Compound  System  Functional  Remark  Segregation energy from bulk Si [eV]  Segregation energy from bulk TiN [eV]
oxygen interstitial at the TiN(001)/Si(001) interface  0.67×10¹⁴ cm⁻²  r²SCAN  the contact is strongly strained; an idealized interface; this method failed its lab check  -1.63  -5.61